Computed values

Ca3Au2Sn4 (space group C2/m), 119Sn Mössbauer spectrum
functional: r²SCAN
mean isomer shift against CaSnO3 or SnO2: 2.03 mm/s

Ca6Cu2Sn7 (space group C2/m), 119Sn Mössbauer spectrum
functional: r²SCAN
mean isomer shift against CaSnO3 or SnO2: 2.01 mm/s

NaSn₄(PO₄)₃ (space group R3c), 119Sn Mössbauer spectrum
functional: r²SCAN
mean isomer shift against CaSnO3 or SnO2: 3.02 mm/s

tin hypothiodiphosphate (space group Pc), 119Sn Mössbauer spectrum
functional: r²SCAN
mean isomer shift against CaSnO3 or SnO2: 3.77 mm/s

ScMgSn₃ (space group Pbcm), 119Sn Mössbauer spectrum
functional: r²SCAN
mean isomer shift against CaSnO3 or SnO2: 2.24 mm/s

Sc₄Zr₂Sn₃N₃ (space group C2/c), 119Sn Mössbauer spectrum
functional: r²SCAN
mean isomer shift against CaSnO3 or SnO2: 2.10 mm/s

Au₇Sn₅ (space group P-1), 119Sn Mössbauer spectrum
functional: r²SCAN
mean isomer shift against CaSnO3 or SnO2: 2.53 mm/s

TaNb₁₂Sn₃ (space group Pmmm), 119Sn Mössbauer spectrum
functional: r²SCAN
mean isomer shift against CaSnO3 or SnO2: 1.42 mm/s

Ba₂Au₃ZnSn₄ (space group P-4m2), 119Sn Mössbauer spectrum
functional: r²SCAN
mean isomer shift against CaSnO3 or SnO2: 2.09 mm/s

Ca₂Pd₄Sn₃ (space group Cmce), 119Sn Mössbauer spectrum
functional: r²SCAN
mean isomer shift against CaSnO3 or SnO2: 1.79 mm/s

Rh₂InSn₂ (space group Pmmn), 119Sn Mössbauer spectrum
functional: r²SCAN
mean isomer shift against CaSnO3 or SnO2: 1.77 mm/s

Ba₂Pt₄Sn₃Bi (space group P-4m2), 119Sn Mössbauer spectrum
functional: r²SCAN
mean isomer shift against CaSnO3 or SnO2: 1.86 mm/s

Ba₂Sn₈Bi (space group P-1), 119Sn Mössbauer spectrum
functional: r²SCAN
mean isomer shift against CaSnO3 or SnO2: 2.51 mm/s

Pt₄Sn₅ (space group P6₃/mmc), 119Sn Mössbauer spectrum
functional: r²SCAN
mean isomer shift against CaSnO3 or SnO2: 1.87 mm/s

Ba₂AgAl₃Sn₄ (space group P-4m2), 119Sn Mössbauer spectrum
functional: r²SCAN
mean isomer shift against CaSnO3 or SnO2: 2.03 mm/s

Zr₆Co₂Sn (space group Immm), 119Sn Mössbauer spectrum
functional: r²SCAN
mean isomer shift against CaSnO3 or SnO2: 1.62 mm/s

Sr₂Pt₃GaSn₄ (space group P-4m2), 119Sn Mössbauer spectrum
functional: r²SCAN
mean isomer shift against CaSnO3 or SnO2: 1.74 mm/s

Mg₂CoSn₂ (space group P2₁/m), 119Sn Mössbauer spectrum
functional: r²SCAN
mean isomer shift against CaSnO3 or SnO2: 1.94 mm/s

MgNiSn₃ (space group C2/m), 119Sn Mössbauer spectrum
functional: r²SCAN
mean isomer shift against CaSnO3 or SnO2: 2.40 mm/s

La₂Rh₃IrSn₄ (space group P-4m2), 119Sn Mössbauer spectrum
functional: r²SCAN
mean isomer shift against CaSnO3 or SnO2: 1.63 mm/s

La₂Pd₉Sn₄ (space group P-3m1), 119Sn Mössbauer spectrum
functional: r²SCAN
mean isomer shift against CaSnO3 or SnO2: 1.67 mm/s

BaPbSn₂Te₄ (space group P2/m), 119Sn Mössbauer spectrum
functional: r2SCAN+rVV10
mean isomer shift against CaSnO3 or SnO2: 3.71 mm/s

YAl₂Sn₂ (space group Cmcm), 119Sn Mössbauer spectrum
functional: r²SCAN
mean isomer shift against CaSnO3 or SnO2: 2.25 mm/s

AuSn₄As₂ (space group P-1), 119Sn Mössbauer spectrum
functional: r2SCAN+rVV10
mean isomer shift against CaSnO3 or SnO2: 2.59 mm/s

Ca₃Ga₂Sn₄ (space group C2/m), 119Sn Mössbauer spectrum
functional: r²SCAN
mean isomer shift against CaSnO3 or SnO2: 2.15 mm/s

SrCa₃Sn₁₂ (space group P4/mmm), 119Sn Mössbauer spectrum
functional: r²SCAN
mean isomer shift against CaSnO3 or SnO2: 2.59 mm/s

SrSn₄(PO₄)₆ (space group R-3), 119Sn Mössbauer spectrum
functional: r²SCAN
mean isomer shift against CaSnO3 or SnO2: -0.28 mm/s

Ti₁₂PtSn₃ (space group Pmmm), 119Sn Mössbauer spectrum
functional: r²SCAN
mean isomer shift against CaSnO3 or SnO2: 1.52 mm/s

In₂Sn₃F₈ (space group C2/c), 119Sn Mössbauer spectrum
functional: r2SCAN+rVV10
mean isomer shift against CaSnO3 or SnO2: 3.13 mm/s

LaNiAuSn2 (space group P4/nmm), 119Sn Mössbauer spectrum
functional: r²SCAN
mean isomer shift against CaSnO3 or SnO2: 1.76 mm/s

ScNbSnC (space group P-6m2), 119Sn Mössbauer spectrum
functional: r²SCAN
mean isomer shift against CaSnO3 or SnO2: 2.06 mm/s

Y2FeSn2 (space group C2/m), 119Sn Mössbauer spectrum
functional: r²SCAN
mean isomer shift against CaSnO3 or SnO2: 1.75 mm/s